crystal  system  theory  remark  stable charge state at the VBM of amorphous HfO₂ [e]  stable charge state at the CBM of amorphous HfO₂ [e]
a regular O atom (as a self-trapping site) near the interface of amorphous HfO2 on amorphous SiO2  4.6 Å into the amorphous HfO2 from interface 2, at a site bonded to 2 Hf  TASK  one site in one model; shallow levels aren't counted; the defect moves or rebonds away from this site; a charge that is stable in HSE06 wasn't tried in r2SCAN  3  0.00
oxygen interstitial close to the amorphous HfO₂/amorphous Al₂O₃ interface  0.1 Å from interface 2 inside amorphous Al₂O₃, coordinated by 1 Al + 2 Hf + 1 O in the 0 charge state and by 1 Al + 2 Hf in the -2 state  r2SCAN  one site in one model; shallow levels aren't counted  0.00  -2